Calculated properties

ωB97M-V//ωB97X-D3(BJ) gives the addition channel of the gas-phase WO2Cl2 + CH3OH reaction leading to WO(CH3O)(OH)Cl2 (remark: not checked against measurements) a H(products) − H(reactants) at 298 K of -69.1 kJ mol⁻¹, a Δ_rG(100 °C, 1 bar) of -8.4 kJ mol⁻¹, a Δ_rG(200 °C, 1 bar) of 8.3 kJ mol⁻¹, a Δ_rG(300 °C, 1 bar) of 24.7 kJ mol⁻¹ and a Δ_rG(400 °C, 1 bar) of 40.9 kJ mol⁻¹.
ωB97M-V//ωB97X-D3(BJ) predicts that gas-phase formation of the bare Mo⁺ ion via e⁻ + Mo(CO) → Mo⁺ + CO + 2e⁻ (remark: not checked against measurements) has a reaction threshold energy from thermochemistry at 0 K of 7.19 eV.
rev-vdW-DF2 predicts that HfCl4 on clean W(110) (coverage 0.88 per nm², intact) has a shortest bond from adsorbate Hf to surface W of 2.76 Å.
HSE06 predicts that a missing silicon atom (V_Si) in sinoite (disilicon dinitride oxide) (net spin 1 μB at charge -1 and 0 μB at charge -2, in a metastable form at charge -2) (remark: one charge is never the lowest (negative U)) has a double acceptor level (1−/2−) above E_v of 2.51 eV and a double acceptor level (1−/2−) below E_c of 4.09 eV.
r²SCAN+rVV10//rev-vdW-DF2 gives CH3N(CH3)CHCHN(CH3)CH3 on Co(0001) (remark: the same calculation in rev-vdW-DF2 missed its lab check on binding energies) an adsorption Gibbs free energy ΔG_ads(T, p) at T = 200 °C and p = 10 Pa, harmonic approximation of -0.72 eV, an adsorption Gibbs free energy ΔG_ads(T, p) at T = 300 °C and p = 10 Pa, harmonic approximation of -0.40 eV and an adsorption Gibbs free energy ΔG_ads(T, p) at T = 400 °C and p = 10 Pa, harmonic approximation of -0.09 eV.
transition-state theory on ωB97M-V gives the gas-phase reaction Se(NMe2)2 + NH3 → Se(NH2)(NMe2) + HNMe2 (remark: not checked against measurements; the barrier from the reactants' complex may be much higher) a log10 of the reaction frequency per molecule (s⁻¹) in 100 Pa of co-reactant at 200 °C of -13.9, a log10 of the reaction frequency per molecule (s⁻¹) in 100 Pa of co-reactant at 300 °C of -11.1 and a log10 of the reaction frequency per molecule (s⁻¹) in 100 Pa of co-reactant at 400 °C of -9.1.
r2SCAN predicts that gallium nitride (GaN) (space group P63mc) (wurtzite structure, in compression along [10-10], other stresses relaxed) has a transverse strain along [-12-10] at 12% compressive strain of 5.9 %, a transverse strain along [-12-10] at 14% compressive strain of 7.4 %, a transverse strain along [-12-10] at 16% compressive strain of 9.2 % and a transverse strain along [-12-10] at 17% compressive strain of 10.2 %.
r2SCAN gives a Ga atom (neighbours O at 1.82, 1.85, 1.86 and 1.89 Å; nearest metal Ga at 3.09 Å; 4.36 Å from the defect) at an O vacancy (charge +1; the missing O was bonded to 3 Ga; nearest metals Ga at 1.8 Å, Ga at 2.2 Å, Ga at 2.2 Å, Ga at 2.7 Å and Ga at 3.4 Å) in amorphous In-Ga oxide (In:Ga = 1:5) (remark: a learned potential made the glass; this form is never the stable one in HSE06) a local s spin magnetization inside the PAW sphere of 0.005 electrons, a p-orbital spin population in the atom's PAW sphere of 0.004 electrons and a l = 2 spin population in the atom's PAW augmentation sphere of 0.001 electrons.
HSE06 on r²SCAN geometries gives a Zn atom (bonded to 4 O at 1.87 to 2.09 Å) in amorphous InGaZnO4 (cooled at 3 K/ps) (defect-free, quenched sample 8) (remark: such values missed their lab check; a learned potential made the glass) a ⁶⁷Zn quadrupolar coupling constant C_Q of 23.1 MHz.
r2SCAN gives the hydrogen-oxygen pair (H_i–O_i) in β-gallium oxide (charge +1, on the O site with 3 Ga at 1.84 to 1.94 Å) a Q_O (Bader, single atom at r = 0.7 Å from the defect centre) of -0.71 e, a Q_O (Bader, single atom at r = 1.7 Å from the defect centre) of -1.33 e, a Q_O (Bader, single atom at r = 1.9 Å from the defect centre) of -0.71 e, a Q_Ga (Bader, single atom at r = 2.3 Å from the defect centre) of 1.92 e, a Q_Ga (Bader, single atom at r = 2.4 Å from the defect centre) of 2.00 e and a Q_O (Bader, single atom at r = 2.5 Å from the defect centre) of -1.30 e.
ωB97M(2)//PBE0-D3(BJ) predicts that the gas-phase reaction GeMe3(OSiMe3) → GeMe3 + OSiMe3 (remark: not checked against measurements) has an enthalpy of bond dissociation at 298 K of 473.3 kJ mol⁻¹.
TASK on r²SCAN geometries predicts that crystalline germanium (Fd-3m) with 3.4×10²⁰ cm⁻³ of thallium impurities occupying 0.781% of the lattice sites (periodic array of neutral dopants, at the undoped r2SCAN lattice, no spin-orbit coupling, conduction band edge taken at L) (remark: not checked against measurements) has a Fermi level position below the VBM in a rigid-band model of the undoped host with the same number of holes of 0.235 eV and a N(E_F) of the undoped host with rigid bands at the same hole concentration of 2.3e+21 per eV per cm³.
HSE06 (relaxed in HSE06) predicts that self-trapped holes (a peroxide at charge +2) in amorphous In-Ga-Zn oxide (In:Ga:Zn = 1:3:6) (on atoms within a few Å of an O site at the top of the valence band, originally bonded to Zn at 1.95 Å, Zn at 1.96 Å, Zn at 2.04 Å, Zn at 2.06 Å, Fermi level at the conduction band minimum, against the perfect film) (remark: a learned potential made the glass; not checked against measurements, and a related check on crystals missed; one site in one model) has an E_form, charge state +2 of 4.36 eV.
HSE06 + Boltzmann transport with a constant mean free path predicts that Pt8In2As (space group P4/mmm) (r2SCAN structure) (remark: the same calculation in r2SCAN missed its lab check) has a Hall carrier density at 295 K from the absolute value of the average Hall coefficient of 0.812 ×10²² cm⁻³ and a Hall mobility μ_H at 295 K per nanometer of mean free path of 3.42 cm²/Vs.
r²SCAN+rVV10 gives B1-phase AlN with Zn occupying 4.17% and Zr occupying 4.17% of cation sites (stress-free, one quasi-random Al44Zn2Zr2N48 cell) an average effective coordination number of Al of 5.9, an average bond distance of Al to its bonded neighbors of 2.028 Å, an average effective coordination number of Zr of 6.0, an average bond distance of Zr to its bonded neighbors of 2.136 Å, an average effective coordination number of Zn of 5.9 and an average bond distance of Zn to its bonded neighbors of 2.137 Å.
r²SCAN + Boltzmann transport with a constant relaxation time predicts that La2CuGe6 (space group Amm2) (r2SCAN structure, axes b < a < c) (remark: this method missed its lab check on Hall coefficients for a constant mean free path; so anisotropic that a polycrystal's value can lie far from the mean) has a 295 K ordinary Hall coeff. (low field, B along a, − for electrons, + for holes) of 4.31 ×10⁻¹⁰ m³/C, an ordinary Hall coefficient R_0 at 295 K in a weak field parallel to b (negative for electron-like carriers) of 11.5 ×10⁻¹⁰ m³/C, an ordinary weak-field Hall coefficient at 295 K with the field along the c axis (negative for electron-like carriers) of 2.92 ×10⁻¹⁰ m³/C and an ordinary ⟨R_H⟩ (295 K, B → 0, orientation average) of 6.24 ×10⁻¹⁰ m³/C.
ωB97M-V/SMD//B3LYP-D4 predicts that the intermediate in the aqueous cleavage of the In-O bond of In(OH)2(H2O)-OSn(OH)3 (a cluster model of an oxide of In, Ga, Zn or Sn, such as IGZO or ITO) by HF (3 further explicit waters, etchant at 1 mol/L, a path on which the metal first binds the new group; at this point: with the bond whole and a new group other than water on the metal) has an In–O(leaving group) Wiberg bond index of 0.34, an intrinsic atomic orbital partial charge on the central indium atom of 1.61 e, an intrinsic atomic orbital (IAO) charge of the departing oxygen of -0.87 e and a new-bond In–F Wiberg index of 0.42.
RPBE//rev-vdW-DF2 gives the reaction cyclo[SiSiSi]* → SiSiSi* on Ru(10-15) (remark: an adsorbate's atoms are at most weakly bonded to each other) an E_TS − E_IS, with the adsorbed reactant as initial state of 0.99 eV.
harmonic transition-state theory on optB88-vdW//rev-vdW-DF2 predicts that the reaction Ir(EtCp)* + H* → Ir* + EtCpH* on Si-terminated IrSi(011) (axes b < a < c) (EtCpH: 1-ethylcyclopentadiene) (remark: the same calculation in rev-vdW-DF2 missed its lab check on barriers; the saddle is only one stage's, and another may be higher; a much lower path may exist; DFT didn't follow the whole path) has a common logarithm of the rate constant of the forward reaction in s⁻¹ per site, at 200 °C and unit coverages of -12.0, a common logarithm of the rate constant of the forward reaction in s⁻¹ per site, at 300 °C and unit coverages of -7.8, a common logarithm of the rate constant of the forward reaction in s⁻¹ per site, at 400 °C and unit coverages of -4.8 and a log10 of the reverse rate coefficient in s⁻¹ per surface site at 300 °C, for unit coverages of the reacting species of 2.0.
LAK gives Ba3Sn5 (space group Cmcm) (r2SCAN structure, axes b < a < c) a specific Sharvin conductance, (001) plane of 0.199 ×10¹⁵ S/m², a specific Sharvin conductance, (100) plane of 0.160 ×10¹⁵ S/m², a specific Sharvin conductance, (010) plane of 0.188 ×10¹⁵ S/m², a specific Sharvin conductance, (110) plane of 0.181 ×10¹⁵ S/m², a specific Sharvin conductance, (101) plane of 0.182 ×10¹⁵ S/m² and a specific Sharvin conductance, (011) plane of 0.197 ×10¹⁵ S/m².
r²SCAN ΔSCF on r²SCAN+rVV10 geometries predicts that a surface Ir atom (bonded to H and 12 Ir; 3.5 Å below the adsorbate-free surface's top heavy atom) beside reacted Ta(NMe2)5 (split into C10H28N5Ta (on Ir and O) and 2 × H (on Ir)) on (2×2) phase of fcc-site O on Ir(111) at 1/4 ML coverage (coverage 0.98 per nm²) (remark: its lab check passed, but had no case like this; other products may be lower) has an Ir 4f7/2 binding energy (referenced to the Fermi level, calibrated to one measured line) of 60.78 eV, an Ir 4f7/2 binding energy shift relative to the substrate peak of -0.03 eV, an initial-state Ir 4f7/2 chemical shift referenced to the substrate signal of -0.05 eV and a relaxation contribution to the Ir 4f7/2 chemical shift with respect to the substrate peak of 0.02 eV.
r²SCAN+rVV10//rev-vdW-DF2 predicts that the I-transfer step from adsorbed Al(CH3)I2 to the Mo(111) surface, Al(CH3)I2* → Al(CH3)I* + I* (remark: this method puts whole depositions too far uphill) has a surface reaction energy ΔE, each adsorbate in its own cell of -0.65 eV.
HSE06 on r²SCAN geometries predicts that a Ga atom (bonded to 4 O; 3.25 Å from the defect) at interstitial H (charge -1; as a hydroxyl; nearest metals Zn at 2.6 Å, Zn at 2.6 Å, Zn at 2.6 Å, Zn at 2.7 Å and Zn at 2.7 Å) in a-GaZnO (Ga:Zn = 2:1) (remark: such values missed their lab check; a learned potential made the glass; metals trap two of the electrons, and in HSE06 such forms are almost never as stable as charge +1; includes a lasting rearrangement of the glass) has a ⁷¹Ga C_Q of 16.3 MHz.
scalar-relativistic r²SCAN predicts that the Zr–Hg pair (neutral atoms, isolated) (lowest electronic state found) has a highest occupied one-electron energy level at an internuclear separation of 0.8 Å of -3.71 eV, a highest occupied one-electron energy level at an internuclear separation of 0.9 Å of -3.60 eV, a highest occupied one-electron energy level at an internuclear separation of 1 Å of -2.65 eV, a highest occupied one-electron energy level at an internuclear separation of 1.1 Å of -2.91 eV, a highest occupied one-electron energy level at an internuclear separation of 1.2 Å of -3.14 eV and a highest occupied one-electron energy level at an internuclear separation of 1.3 Å of -3.27 eV.